monoclinic HfO$_{2}$ in P2$_{1}$/c, monoclinic, Al-F pair (Al$_\text{Hf}$–F$_\text{i}$) | HSE06 hybrid DFT (remark: Al_Hf–F_i(0) can rearrange into a lower defect; Al_Hf–F_i can rearrange into a lower defect; the host may rearrange around F_i(0); F_i can rearrange into a lower defect) | binding energy (positive if they attract) (between neutral defects): 2.14 eV